{"formula": "ThNiIn", "sg": "P-62m, #189", "case": "(10-10) surface, slab thickness = 6.3 Å", "xc": "r2SCAN", "electronic DOS in a window of about ±0.2 eV centered on the Fermi energy [states/eV per atom]": 1.078}
{"formula": "Sc2In3AlN6", "sg": "P3m1", "xc": "PBEsol", "theoretical width of the largest electronic gap close to E_F [eV]": 0.969, "theoretical gap between the highest occupied and lowest unoccupied levels [eV]": 0.969}
{"formula": "MoFe", "sg": "Cmme, #67", "case": "(010) surface, slab thickness = 6.3 Å", "xc": "PBEsol", "surface energy γ [J m⁻²]": 2.84}
{"formula": "NaCl-type LuBi", "xc": "revPBE+D3(BJ)", "electronic DOS in a window of about ±0.2 eV centered on the Fermi energy [states/eV per atom]": 0.141}
{"formula": "SrHfP2", "sg": "R-3m, #166", "case": "Sr-site Ba, 1 out of 7", "xc": "PBE", "remark": "doubtful: it includes the strain energy of another functional's geometry", "substitution energy E_sub [eV]": 0.49}
{"formula": "2H-SiC", "sg": "P6_3mc, #186", "case": "Si-site Fe, 1 out of 18", "xc": "PBE", "remark": "doubtful: the cell isn't fully relaxed", "total magnetization of the cell [μB]": 2.397, "largest single-site spin moment (m_max) [μB]": 2.105}
{"formula": "t-HfO2", "case": "(100) surface, slab thickness = 5.3 Å", "xc": "r2SCAN", "remark": "doubtful: it includes the strain energy of another functional's geometry", "surface energy γ [J m⁻²]": 2.05}
{"formula": "Cu2GaBS4", "sg": "I-4, #82", "xc": "PBEsol", "V/N [A^3/atom]": 15.9}